Q: What does r2SCAN give for the (11-20) surface of Ta4GaGeC2 (space group P-6m2) (7.9 Å film)?
A: The mean distance to the closest neighbouring atom is 2.266 Å, the slab thickness between the outermost nuclei is 6.926 Å and the separation of the closest pair of atoms is 2.071 Å.

Q: What does AM05 give for Cd4SSe2Te (space group Amm2) (remark: doubtful: it includes the strain energy of another functional's geometry)?
A: The ΔH_f is -0.51 eV atom⁻¹.